Computed values

* GaAl2BSb4 (Pm, #6): TASK mean electron mass 0.22 m_e
* Na2HgBr2I2 (P1, #1): r²SCAN mean electron mass 0.55 m_e
* ordered AlAs0.75Sb0.25 (Pmm2, #25): TASK (remark: doubtful) mean electron mass 0.28 m_e
* Ca5MgTe6 (P31m, #157): r²SCAN mean electron mass 0.52 m_e
* Cu2SiO3 (Cmc2_1, #36): GGA-PBEsol mean electron mass 1.02 m_e
* lutetium tantalate (I4_1/a, #88): GAM (remark: doubtful) mean electron mass 2.43 m_e
* AlBNAs (Amm2, #38): optB88-vdW mean electron mass 0.56 m_e
* RbScC2O6 (R-3, #148): DFT-LDA mean electron mass 0.98 m_e
* calcium trisulfide (Aea2, #41): GGA-PBEsol mean electron mass 0.62 m_e
* KInSi2O6 (C2/c): r²SCAN mean electron mass 0.45 m_e
* Ag2AsPN4 (I-4): optB88-vdW mean electron mass 0.27 m_e
* Be2SnZn2Se5 (Imm2): mBJ mean electron mass 0.57 m_e
* K5AuI2Br2 (Cm, #8): GGA-PBEsol mean electron mass 0.89 m_e
* RbLi2BiCl6 (R-3): AM05 mean electron mass 1.10 m_e
* Rb2Ag2ThS4 (C2/m, #12): mTASK mean electron mass 1.05 m_e
* SrZrO2Te (P4mm, #99): HSE mean electron mass 0.41 m_e
* Mg3ZnSTe3 (Pmm2): r²SCAN mean electron mass 0.22 m_e
* HfPbGe2O8 (P2/m, #10): AM05 mean electron mass 0.21 m_e
* KAgZn3S4 (Cm, #8): r2SCAN+rVV10 mean electron mass 0.24 m_e
* HfSnGe2O8 (Cm, #8): r²SCAN mean electron mass 0.37 m_e
* Cs2Al2Se3S (Pm, #6): rev-vdW-DF2 mean electron mass 0.32 m_e
* Si3GeS4Se4 (Imm2, #44): SCAN mean electron mass 0.33 m_e
* AgAlSiTe4 (I-4, #82): r²SCAN mean electron mass 0.49 m_e
* NbBiO5 (P4/n, #85): GGA-PBEsol (remark: doubtful: the gap is so narrow that the bands may be inverted) mean electron mass 0.42 m_e